PET-MAD-S 1.6 (machine-learned potential) predicts that Sr3MgPd3 (No. 63) has a V/N of 26 A^3/atom.
r2SCAN predicts that Nb8B4Sn2SeS (No. 44) has a mean separation ⟨d⟩ between selenium and its 6 closest neighbors of 2.657 Å.
r²SCAN+rVV10 gives a (110)-oriented surface of La4PdAg3 (No. 123) (13.2 Å thick film) (remark: doubtful) a density of states within about 0.2 eV of the Fermi energy of 0.876 states/eV per atom.
HSE06 gives Ti5Mo (P-1) (remark: doubtful: it includes the strain energy of another functional's geometry) a formation energy from the elements of 0.0 eV per atom.